Compound	Symmetry	Method	Result
tetragonal Mg5Pd8Pt11	P4/mmm, #123	DFT-r2SCAN	fraction of incident solar radiation absorbed by a flat surface 30 %; −ε1/ε2 at 633 nm 0.62; reflectance R at λ = 633 nm 67 %; luminous transmittance in daylight (10 nm film) 23 %; reflectivity difference ΔR between polarisations at λ = 633 nm 6 points; ratio of the second-largest to the largest principal plasma energy 1
Sr4In2N	I41/amd	r2SCAN+rVV10	fraction of incident solar radiation absorbed by a flat surface 54 %; −ε1/ε2 at 633 nm 0.00; reflectance R at λ = 633 nm 49 %; luminous transmittance in daylight (10 nm film) 31 %; reflectivity difference ΔR between polarisations at λ = 633 nm 3 points; ratio of the second-largest to the largest principal plasma energy 1
rhombohedral Ca2MgAl3	R-3m, #166	DFT-r2SCAN	fraction of incident solar radiation absorbed by a flat surface 33 %; −ε1/ε2 at 555 nm 0.44; reflectance R at λ = 555 nm 58 %; luminous transmittance in daylight (10 nm film) 28 %; reflectivity difference ΔR between polarisations at λ = 555 nm 1 points; ratio of the second-largest to the largest principal plasma energy 1
cubic CaPd3B	Pm-3m, #221	DFT-r2SCAN	fraction of incident solar radiation absorbed by a flat surface 44 %; −ε1/ε2 at 633 nm 0.03; reflectance R at λ = 633 nm 60 %; luminous transmittance in daylight (10 nm film) 23 %; reflectivity difference ΔR between polarisations at λ = 633 nm 0 points
cubic SrAu	Pm-3m, #221	DFT-r2SCAN	fraction of incident solar radiation absorbed by a flat surface 37 %; −ε1/ε2 at 633 nm 0.88; reflectance R at λ = 633 nm 56 %; luminous transmittance in daylight (10 nm film) 66 %; reflectivity difference ΔR between polarisations at λ = 633 nm 0 points; ratio of the second-largest to the largest principal plasma energy 1
orthorhombic MgNiB	Pnma, #62	DFT-r2SCAN	fraction of incident solar radiation absorbed by a flat surface 42 %; −ε1/ε2 at 250 nm 0.43; reflectance R at λ = 250 nm 49 %; luminous transmittance in daylight (10 nm film) 25 %; reflectivity difference ΔR between polarisations at λ = 250 nm 4 points; ratio of the second-largest to the largest principal plasma energy 0.74
orthorhombic CaCu4Al	Cmmm, #65	DFT-r2SCAN	fraction of incident solar radiation absorbed by a flat surface 23 %; −ε1/ε2 at 300 nm 0.17; reflectance R at λ = 300 nm 39 %; luminous transmittance in daylight (10 nm film) 46 %; reflectivity difference ΔR between polarisations at λ = 300 nm 7 points
tetragonal BaCu2Sb2	I4/mmm, #139	r2SCAN+rVV10	fraction of incident solar radiation absorbed by a flat surface 51 %; −ε1/ε2 at 1550 nm 1.08; reflectance R at λ = 1550 nm 64 %; luminous transmittance in daylight (10 nm film) 26 %; reflectivity difference ΔR between polarisations at λ = 1550 nm 52 points; ratio of the second-largest to the largest principal plasma energy 1
hexagonal RhPdSi	P-62m, #189	DFT-r2SCAN	fraction of incident solar radiation absorbed by a flat surface 42 %; −ε1/ε2 at 633 nm 0.13; reflectance R at λ = 633 nm 53 %; luminous transmittance in daylight (10 nm film) 29 %; reflectivity difference ΔR between polarisations at λ = 633 nm 4 points; mean imaginary relative permittivity ε″ due to interband transitions in the 800–2500 nm range 34.6
tetragonal BaPd2P2	P4/mmm, #123	DFT-r2SCAN	fraction of incident solar radiation absorbed by a flat surface 54 %; −ε1/ε2 at 800 nm 0.26; reflectance R at λ = 800 nm 46 %; luminous transmittance in daylight (10 nm film) 52 %; reflectivity difference ΔR between polarisations at λ = 800 nm 9 points; ratio of the second-largest to the largest principal plasma energy 1
monoclinic PdCu4Al2	C2/m, #12	DFT-r2SCAN	fraction of incident solar radiation absorbed by a flat surface 26 %; −ε1/ε2 at 800 nm 2.13; reflectance R at λ = 800 nm 86 %; luminous transmittance in daylight (10 nm film) 53 %; reflectivity difference ΔR between polarisations at λ = 800 nm 11 points; ratio of the second-largest to the largest principal plasma energy 0.84
cubic CuGa	P2_13, #198	DFT-r2SCAN	fraction of incident solar radiation absorbed by a flat surface 23 %; −ε1/ε2 at 633 nm 0.73; reflectance R at λ = 633 nm 76 %; luminous transmittance in daylight (10 nm film) 10 %; reflectivity difference ΔR between polarisations at λ = 633 nm 0 points; ratio of the second-largest to the largest principal plasma energy 1
cubic Mg2PdSb	Fm-3m, #225	DFT-r2SCAN	fraction of incident solar radiation absorbed by a flat surface 31 %; −ε1/ε2 at 250 nm 0.32; reflectance R at λ = 250 nm 39 %; luminous transmittance in daylight (10 nm film) 22 %; reflectivity difference ΔR between polarisations at λ = 250 nm 0 points
tetragonal TaWSi4	P4/mmm, #123	DFT-r2SCAN	fraction of incident solar radiation absorbed by a flat surface 52 %; −ε1/ε2 at 633 nm 0.00; reflectance R at λ = 633 nm 43 %; luminous transmittance in daylight (10 nm film) 20 %
Heusler ScNi2Ga	-	DFT-r2SCAN	fraction of incident solar radiation absorbed by a flat surface 42 %; −ε1/ε2 at 800 nm 0.62; reflectance R at λ = 800 nm 64 %; luminous transmittance in daylight (10 nm film) 30 %
orthorhombic NaPtSi	Pnma, #62	r2SCAN+rVV10	fraction of incident solar radiation absorbed by a flat surface 39 %; −ε1/ε2 at 633 nm 0.30; reflectance R at λ = 633 nm 57 %; luminous transmittance in daylight (10 nm film) 28 %; reflectivity difference ΔR between polarisations at λ = 633 nm 4 points
Mg6Pd	I4/mmm	DFT-r2SCAN	fraction of incident solar radiation absorbed by a flat surface 13 %; −ε1/ε2 at 532 nm 3.44; reflectance R at λ = 532 nm 88 %; luminous transmittance in daylight (10 nm film) 29 %
cubic nickel diarsenide	-	DFT-r2SCAN	fraction of incident solar radiation absorbed by a flat surface 41 %; −ε1/ε2 at 633 nm 0.00; reflectance R at λ = 633 nm 60 %; luminous transmittance in daylight (10 nm film) 11 %; reflectivity difference ΔR between polarisations at λ = 633 nm 0 points; mean imaginary relative permittivity ε″ due to interband transitions in the 800–2500 nm range 27.7
cubic Mg3Ge	Fm-3m, #225	DFT-r2SCAN	fraction of incident solar radiation absorbed by a flat surface 20 %; −ε1/ε2 at 250 nm 4.00; reflectance R at λ = 250 nm 85 %; luminous transmittance in daylight (10 nm film) 15 %
orthorhombic LiBeB	Pnma, #62	DFT-r2SCAN	fraction of incident solar radiation absorbed by a flat surface 46 %; −ε1/ε2 at 250 nm 0.12; reflectance R at λ = 250 nm 32 %; luminous transmittance in daylight (10 nm film) 30 %; reflectivity difference ΔR between polarisations at λ = 250 nm 6 points; ratio of the second-largest to the largest principal plasma energy 0.99
trigonal In3NbMoS4	P3m1, #156	DFT-r2SCAN	fraction of incident solar radiation absorbed by a flat surface 37 %; −ε1/ε2 at 633 nm 0.62; reflectance R at λ = 633 nm 55 %; luminous transmittance in daylight (10 nm film) 48 %
tetragonal MgHgCd	I4mm, #107	DFT-r2SCAN	fraction of incident solar radiation absorbed by a flat surface 19 %; −ε1/ε2 at 350 nm 3.01; reflectance R at λ = 350 nm 84 %; luminous transmittance in daylight (10 nm film) 13 %; reflectivity difference ΔR between polarisations at λ = 350 nm 1 points
tetragonal LiIrSn4	I4/mcm, #140	DFT-r2SCAN	fraction of incident solar radiation absorbed by a flat surface 41 %; −ε1/ε2 at 633 nm 0.00; reflectance R at λ = 633 nm 60 %; luminous transmittance in daylight (10 nm film) 16 %; reflectivity difference ΔR between polarisations at λ = 633 nm 13 points; mean imaginary relative permittivity ε″ due to interband transitions in the 800–2500 nm range 28.0
tetragonal Ba2Ca2Hg	I4/mmm, #139	DFT-r2SCAN	fraction of incident solar radiation absorbed by a flat surface 35 %; −ε1/ε2 at 555 nm 0.86; reflectance R at λ = 555 nm 55 %; luminous transmittance in daylight (10 nm film) 55 %; reflectivity difference ΔR between polarisations at λ = 555 nm 12 points; ratio of the second-largest to the largest principal plasma energy 1
tetragonal Cs4PdGa5	I4mm, #107	DFT-r2SCAN	fraction of incident solar radiation absorbed by a flat surface 54 %; −ε1/ε2 at 633 nm 0.08; reflectance R at λ = 633 nm 55 %; luminous transmittance in daylight (10 nm film) 31 %; reflectivity difference ΔR between polarisations at λ = 633 nm 2 points; mean imaginary relative permittivity ε″ due to interband transitions in the 800–2500 nm range 9.0
cubic LiTiPd2	Fm-3m, #225	DFT-r2SCAN	fraction of incident solar radiation absorbed by a flat surface 41 %; −ε1/ε2 at 350 nm 0.00; reflectance R at λ = 350 nm 42 %; luminous transmittance in daylight (10 nm film) 23 %; reflectivity difference ΔR between polarisations at λ = 350 nm 0 points; ratio of the second-largest to the largest principal plasma energy 1
orthorhombic CaIr2B2	Fddd, #70	r2SCAN+rVV10	fraction of incident solar radiation absorbed by a flat surface 54 %; ratio of the second-largest to the largest principal plasma energy 0.73; average C_abs/V of a small sphere in water (λ = 400–700 nm) 12.2 μm² per μm³
trigonal Pt3CdIn5	P3m1, #156	DFT-r2SCAN	fraction of incident solar radiation absorbed by a flat surface 23 %; −ε1/ε2 at 633 nm 2.58; reflectance R at λ = 633 nm 84 %; luminous transmittance in daylight (10 nm film) 52 %; reflectivity difference ΔR between polarisations at λ = 633 nm 1 points; ratio of the second-largest to the largest principal plasma energy 1
trigonal Ti2CH2	P-3m1, #164	r2SCAN+rVV10	fraction of incident solar radiation absorbed by a flat surface 46 %; −ε1/ε2 at 633 nm 0.16; reflectance R at λ = 633 nm 53 %; reflectivity difference ΔR between polarisations at λ = 633 nm 0 points
trigonal Ta2BS2	P-3m1, #164	r2SCAN+rVV10	fraction of incident solar radiation absorbed by a flat surface 56 %; −ε1/ε2 at 633 nm 0.00; reflectance R at λ = 633 nm 23 %
rhombohedral MgPt4Ga4	R-3m, #166	DFT-r2SCAN	fraction of incident solar radiation absorbed by a flat surface 32 %; −ε1/ε2 at 633 nm 0.87; reflectance R at λ = 633 nm 66 %; luminous transmittance in daylight (10 nm film) 40 %
Ca2Cu	Pnma	DFT-r2SCAN	fraction of incident solar radiation absorbed by a flat surface 26 %; −ε1/ε2 at 555 nm 1.73; reflectance R at λ = 555 nm 75 %; luminous transmittance in daylight (10 nm film) 58 %; reflectivity difference ΔR between polarisations at λ = 555 nm 4 points